First-principles data

## AgCuO2 [P21/c]
DFT (PBEsol) results
shortest distance between two atoms: 1.855 Å

## AgCu2Al4 [I4mm], (1 0 0) face, 6.9 Å thick layer
DFT (PBEsol) results
shortest distance between two atoms: 2.380 Å

## ZnWO4 [P21/c]
hybrid DFT (HSE06) results
shortest distance between two atoms: 1.845 Å

## Sn3Te2S2 [C2/m]
DFT (PBEsol) results
shortest distance between two atoms: 2.640 Å

## Ir2NiGe4 [C2/m]
DFT (r2SCAN) results
shortest distance between two atoms: 2.376 Å

## NiFe2Se4 [C2/m]
DFT (r2SCAN) results
remark: doubtful
shortest distance between two atoms: 2.459 Å

## La8Ag2Al [C2/m]
DFT (r2SCAN) results
shortest distance between two atoms: 2.990 Å

## Mn5Co2 [C2/c]
DFT (PBEsol) results
shortest distance between two atoms: 2.349 Å

## Mn3Sn2 [R-3m], (10-11) surface, 8.9 Å film
DFT (PBEsol) results
remark: not the ground state; doubtful: the cells may be in different spin or electronic states, so their differences needn't come from the stated change
shortest distance between two atoms: 2.242 Å

## Co3PtNi2 [C2/m]
DFT (r2SCAN) results
shortest distance between two atoms: 2.405 Å

## Y2ScZr3N6 [C2/m]
DFT (r2SCAN) results
shortest distance between two atoms: 2.260 Å

## Y3Se2S2 [C2/m]
DFT (r2SCAN) results
shortest distance between two atoms: 2.771 Å

## BaTiS4 [C2/c]
DFT (PBEsol) results
shortest distance between two atoms: 2.075 Å

## V2Se3 [Cm]
DFT (PBEsol) results
shortest distance between two atoms: 2.388 Å

## BeTlBr3 [C2/m]
hybrid DFT (HSE06) results
shortest distance between two atoms: 2.140 Å

## Zr3Se4 [C2/m]
DFT (r2SCAN) results
shortest distance between two atoms: 2.681 Å